At the PBEsol on r2SCAN geometries level, Ru-site Sb in amorphous Ru<sub>50</sub>Ti<sub>50</sub> (site average) (remark: not checked against measurements; a learned potential made the glass; some hops end in hardly any well; sites were chosen for an easy hop of the host's atom) shows an E<sub>m</sub> into a neighbouring V_Ru of 0.42 eV.